Computed values

[rev-vdW-DF2//r²SCAN+rVV10] β-Si3N4(0001) with a mixed termination of 6.0 NH2 nm⁻² and 6.0 NH nm⁻², etch step (*N)2SiF2 + H2S(g) → (*N)SiF2(SH) + *NH (H2S breaking the Si-N back bond; once the site has reacted with 1 HF; the site also has a dative bond to *NH2), 1.50 nm² cell (remark: not checked against measurements; other bonds change too): relative energy of the product at the best site found (separated reactants as zero) = -0.56 eV
[rev-vdW-DF2//r²SCAN+rVV10] bare Ru(0001) surface, reaction [C5H9O2]* + HfCl4 → Cl* + [C5H9O2]HfCl3* at a full inhibitor layer of pivalic acid (bound by tBuCOOH → C5H9O2* + ½ H2; 3.8 per nm²), 1.57 nm² cell (remark: not checked against measurements; a product has no bond to the surface, and might desorb): ΔE, separated reactants → adsorbed products = -1.62 eV
[RPBE//rev-vdW-DF2] the reaction CH3NC(CH2)NCH3* → CH3NCNCH3* + CH2* on Si-terminated CoSi2(111) (remark: not checked against measurements): ΔrE for separately adsorbed species = -0.19 eV
[RPBE//rev-vdW-DF2] reaction MoH(Cp)* → Mo(Cp)* + H* on Mo(110) (remark: this method puts whole depositions too far uphill): ΔrE for separately adsorbed species = 0.06 eV
[r²SCAN+rVV10//rev-vdW-DF2] splitting of SiI2OH* into SiI2* and OH* on the tetragonal MoSi2(112) surface with silicon as the outermost layer (remark: not checked against measurements; a pose with a barely broken bond is lower): ΔrE for separately adsorbed species = -0.21 eV
[rev-vdW-DF2] SiFN(CH3)2(ads) → N(CH3)2(ads) + SiF(ads) on NbSi2(10-12) with Si termination (remark: not checked against measurements): ΔrE for separately adsorbed species = -0.36 eV
[HSE06-D3(BJ)//r²SCAN+rVV10] amorphous SiO2 with 4.1 OH per nm², reaction [CHO2]* + HfCp(NMe2)3 → NMe2* + [CHO2]Hf(C5H5)(NMe2)2 (HfCp(NMe2)3 = (cyclopentadienyl)tris(dimethylamido)hafnium) at a full inhibitor layer of HCOOH (bound by HCOOH + OH* → CHO2* + H2O; 4.1 per nm²), less one molecule per cell,, 1.45 nm² cell (remark: not checked against measurements; one patch of a glass that a learned potential made; the separated products may be too high; the slab has a lower form): reaction energy including product desorption, relative to the separated reactants = -0.71 eV
[optB88-vdW//rev-vdW-DF2] elementary step Ta(NH3)Cl* → Ta(NH2)Cl* + H* on the N-terminated (10-11) surface of ε-phase TaN (remark: this method puts whole depositions too far uphill): ΔrE for separately adsorbed species = -1.57 eV